First-principles data

r²SCAN run on SrCuGe (space group Imm2) finished: N_4d(E_F) of Sr in states/(eV·Sr atom) = 0.26, N_3d(E_F) of Cu in states/(eV·Cu atom) = 0.080, N_4s(E_F) of Ge in states/(eV·Ge atom) = 0.034, N_4p(E_F) of Ge in states/(eV·Ge atom) = 0.45
r2SCAN+rVV10 run on Sn3S4 (space group R-3m) finished: N_5s(E_F) of Sn in states/(eV·Sn atom) = 0.20, N_5p(E_F) of Sn in states/(eV·Sn atom) = 0.077, N_3p(E_F) of S in states/(eV·S atom) = 0.26